Computed values

Task: estimate the r2SCAN+U result for TiMnSr3O7 in I4mm, #107.
Answer: mass per unit volume 5.28 g cm⁻³ and signed distance to the hull of all other phases (positive above) 9 meV/atom

Q: What does HSE06 give for Ac4Te5S in P21/m, #11?
A: The theoretical Eg^dir is 0.87 eV.